DFT results

rhombohedral BC2V6 (R-3, no. 148) / PET-MAD-S 1.6 (machine-learned potential) / Voigt–Reuss–Hill shear modulus 103.4 GPa / polycrystalline Young's modulus (Hill) 264.3 GPa / highest Γ-point phonon frequency of the simulation cell 709.7 cm⁻¹ / excess enthalpy over a mechanical mixture of P-3m1 CV2 and P-3m1 BV2 0.804 meV per atom / Voigt-Reuss-Hill Poisson ratio ν_VRH 0.278 / isotropic aggregate VP 7.660 km/s
(1 0 0) monoclinic Al4As3InSb2 surface (C2, no. 5), film 4.7 angstroms in thickness / HSEsol / EA 4.72 eV
orthorhombic CaIrO8Ti2 (Cmmm, no. 65), neutral O vacancy (next to 2 Ti), periodic cell with 24 atoms / r2SCAN / maximum displacement of a host atom from its unrelaxed position 0.728 Å
AlY, (001)-oriented film, ~11 Å thick, outermost Al replaced by Si / PBEsol / mean distance to the closest neighbouring atom 2.754 Å / thickness between the outermost atoms 8.790 Å / nearest-neighbor distance between a substituted site and the rest of the film 2.543 Å
tetragonal MnNb2Ta2 (I4/mmm, no. 139) / optB88-vdW / DOS near EF (about ±0.4 eV) 0.846 states/eV per atom
tetragonal AsHf2SiTe2 (P-4m2, no. 115) / r2SCAN / DOS near EF (about ±0.2 eV) 0.215 states/eV per atom
(0001) trigonal Ga2Mn2Sn surface (P-3m1, no. 164), film 14.9 angstroms in thickness / PBEsol / mean distance to the closest neighbouring atom 2.511 Å / extent of the slab's atomic coordinates along the surface normal 13.65 Å / shortest nearest-neighbor distance 2.450 Å
TaMo4S6Se4 (Cm), I substituting for Se (site 2 of 4), 1 in 8 / rVV10 / substitutional energy 0.41 eV
Mn4GaGe (Cmcm) / HSE06 (remark: doubtful: it includes the strain energy of another functional's geometry) / formation enthalpy -0.03 eV atom⁻¹
Ta2RuNi5 (Cmmm) / HSE06 / DOS near EF (about ±0.4 eV) 0.314 states/eV per atom
tetragonal AsGdOZn (P4/nmm, no. 129), neutral Zn antisite on the As site, periodic cell with 32 atoms / BEEF-vdW (remark: doubtful) / total spin moment per cell 55.89 μ_B / highest spin magnetic moment among all atomic sites 6.736 μ_B
AgInSn (R3m), (11-20) surface, 8.4 Å film / r2SCAN / vacuum work function 4.14 eV